DFT results

According to r2SCAN+rVV10 with HSE06 band edges, Se-site N (N$_\text{Se}$) in Ca$_{2}$Bi$_{2}$Se$_{5}$ (No. 164) (Wyckoff 2d, x = 1/3, y = 2/3, z = 0.41, chemical potentials most favourable to this defect) (remark: further charges may be stable) has a ΔH$_{f}$ (E$_{F}$ = E$_{VBM}$ + E$_{g}$/2) of 2.94 eV. At the r2SCAN meta-GGA level, BaMg$_{2}$FeH$_{8}$ (10$\bar{1}$1) (No. 164) (top layer half a plane of Ba, then 2 H, from the bulk band edges) shows an E$_{vac}$ − E$_{VBM}$ of 2.81 eV. According to r2SCAN meta-GGA, a neutral missing Sb atom (v$_\text{Sb}$) in MnRuRhSb (No. 216) (μ_Sb at the Sb-rich limit) has an energy of formation with atoms fixed at their unrelaxed positions of 2.90 eV and a total moment difference (final − initial) of -4.6 Bohr magnetons. According to r2SCAN meta-GGA, the vacancy–Zn complex (v$_\text{As}$–Zn$_\text{Ga}$) in gallium(III) arsenide has a (0/2+) thermodynamic transition level above the valence band edge of 0.07 eV.